Calculated properties

formula, symmetry, functional, remark, formation energy referenced to the R-3m phases of WTi3C4 and TaTi3C4 [meV/atom]
TaWTi6C8, P2/m, DFT-LDA, doubtful: it includes the strain energy of another functional's geometry, 0.104